Simulation summary

bare C54-TiSi2(001), surface Ti atom (bonded to 8 Si, and to F of the adsorbate; level with the adsorbate-free surface's top heavy atom) beside intact adsorbed hexafluoroacetylacetone (enol), coverage 0.64 per nm²
functional: r2SCAN+rVV10
remark: the thin slab distorts; the surface is metastable, as it has a lower form
minimum Ti–Si bond length: 2.54 Å
length of the longest titanium–silicon bond: 2.93 Å
d(Ti–F_ads): 2.26 Å